Simulation summary

Q: What does r²SCAN ΔSCF on r²SCAN+rVV10 geometries give for a Si atom (bonded to H and 3 N) of intact adsorbed SiH(NMe2)3 on a-Al2O3 functionalized with OH at 7.2 groups/nm² (surface coverage 0.90 nm⁻²) (remark: its lab check passed, but had no case like this; one small patch, and a learned potential made the glass; the surface is metastable, as it has a lower form)?
A: The core-level Si 2p3/2 binding energy (from the vacuum level of the adsorbate-free surface, calibrated to one measured line) is 107.05 eV.

Q: What does r²SCAN + Landauer transport give for a symmetric Σ9 (221)[1-10] tilt boundary with Cu-for-Al substitution in RuAl (CsCl prototype) (solute concentration per unit boundary area: 1.25 nm⁻²) (remark: this method missed its lab check on pure metals' clean boundaries; may not be converged)?
A: The specific resistance added to the clean boundary's is 0.092 fΩ m², the specific resistance is 0.942 fΩ m², the mean electron reflection probability is 56.5 % and the Landauer conductance per area is 0.5998 ×10¹⁵ S/m².

Task: estimate the r²SCAN + harmonic transition-state theory result for a Si₂Ge≡Si• defect at a HfO2/SiO2 dielectric on Si0.5Ge0.5(001) pseudomorphic to Si (0.6 Å into the Si0.5Ge0.5 from interface 4, the lower (001) face of Si0.5Ge0.5 against SiO2, total charge 0, reaction: Si• + H2 → Si-H + H) (remark: one path at one site in one model; the released atom ends up bonded, not free; the products have a lower arrangement; only H's modes are counted; no tunnelling; the same calculation in HSE06 missed its lab check).
Answer: kinetic isotope effect on the reverse rate, hydrogen over deuterium (at 125 °C) 3.3 and kinetic isotope effect on the reverse rate, hydrogen over deuterium (at 400 °C) 2.0

Task: estimate the LAK on r²SCAN geometries result for an O atom (bonded to 1 In, 1 Ga and 1 Zn; 2.71 Å from the defect) at interstitial H (charge -1; as a hydroxyl; nearest metals Zn at 2.3 Å, Zn at 2.3 Å, Zn at 2.5 Å, In at 2.7 Å and In at 3.1 Å) in amorphous In-Ga-Zn oxide (In:Ga:Zn = 4:2:3) (remark: such values missed their lab check; a learned potential made the glass; it may ionize in a larger cell; metals trap two of the electrons, and in HSE06 such forms are almost never as stable as charge +1).
Answer: quadrupole coupling C_Q of ¹⁷O 4.34 MHz

Q: What does RPBE give for Zn at the Σ11 (113)[1-10] symmetric tilt grain boundary in fcc Cu (one solute atom per 0.85 nm²) (remark: the same calculation in r2SCAN missed its lab check)?
A: The segregation energy from a substitutional site in bulk Cu (negative if bound) (most stable site) is -0.07 eV.

Task: estimate the r²SCAN-D4/SMD//B3LYP-D4 with no outer waters result for the aqueous conversion of [Zn(C2H7NO)(H2O)4]²⁺ (octahedral, singlet, ligand bound by 1 alcohol OH and 1 amine N, protonated at coordinated alcohol O) to [Zn(C2H7NO)(H2O)5]²⁺ (octahedral, singlet, ligand bound by 1 amine N, protonated at alcohol O) (balanced by liquid water; ligand, in any protonation state: ethanolamine) (remark: not checked against measurements).
Answer: standard Gibbs energy change at 25 °C 16.6 kJ/mol

Task: estimate the ωB97M-V without VV10//ωB97X-D3(BJ) result for gaseous Ga(OEt)3 (name: triethoxogallium) (remark: not checked against measurements).
Answer: mean static electronic polarizability 16.9 Å³

Q: What does scalar-relativistic r²SCAN give for the isolated neutral Ar–Rh diatomic system (interaction energy as a fraction of the bare internuclear repulsion, lowest state identified) (remark: not checked against measurements)?
A: The screening function (2 Å apart) is 0.000201, the screening function (2.2 Å apart) is 9.52e-05, the screening function (2.4 Å apart) is 6.75e-05, the screening function (2.6 Å apart) is 3e-05, the screening function (2.8 Å apart) is 1.01e-05 and the screening function (3 Å apart) is 8.47e-07.